DFT results

[LC-ωPBE-D3(BJ)/SMD//B3LYP-D4] reaction of the F⁻ anion with the silicon nitride model compound Si(OH)3-NHSi(OH)3 to break the Si–N bond under aqueous conditions, 3 additional explicit H₂O, etchant at 1 mol L⁻¹, associative reaction path (remark: this method missed its lab check): relative Gibbs energy of the pre-reactive complex (25 °C, separated reactants as zero) = 14.4 kJ mol⁻¹, Gibbs energy of activation Δ‡G for TS1 measured from the isolated reactants (formation of the Si-F bond, 25 °C) = 42.2 kJ mol⁻¹, ΔG for forming the first intermediate, an adduct, from the separate reactants at 25 °C = 28.9 kJ mol⁻¹, Gibbs energy ΔG of transition state 2 (transfer of hydrogen) relative to the infinitely separated reactants at 25 °C = 56.0 kJ mol⁻¹, ΔG(separated reactants → adduct Int2) at 25 °C = 17.0 kJ mol⁻¹, Gibbs free energy change from the isolated reactants to the third transition state (coupled Si-N cleavage and H transfer) at 25 °C = 39.7 kJ mol⁻¹
[RPBE ΔSCF on r2SCAN+rVV10 geometries] Ir(111) slab with a p(2×2) array of O adatoms in threefold fcc positions (¼ monolayer), C atom (in C5H4N; bonded to H, N and C) of reacted pyridine (split into C5H4N (on Ir and O) and H (on Ir)), at a coverage of 0.98/nm² (remark: its lab check passed, but had no case like this; other products may be lower): C 1s BE (vs. EF, one-point calibration to experiment) = 284.60 eV